Formula  Space group  System  Method  Remark  Nearest-neighbour Cd–O distance, charge state +2 [Å]  Magnitude of the Cd displacement from its lattice site for defect charge +2 [Å]  Nearest-neighbour Cd–O distance, charge state +1 [Å]  Magnitude of the Cd displacement from its lattice site for defect charge +1 [Å]  Nearest-neighbour Cd–O distance, charge state 0 [Å]  Magnitude of the Cd displacement from its lattice site for defect charge 0 [Å]
HfZrO4  P-1  Cd on Hf's site, an ordered alloy  DD-RSH-CAM  this charge state isn't settled  2.14  0.26  2.21  0.30  2.14  0.13